Simulation summary

formula & symmetry & case & functional & surface energy [J/m²] \\
\hline
La$_{3}$Rh$_{2}$AgIn$_{3}$ & #189 & (10$\bar{1}$0) slab, 6.5 Å thin film & r²SCAN+rVV10 & 1.23 \\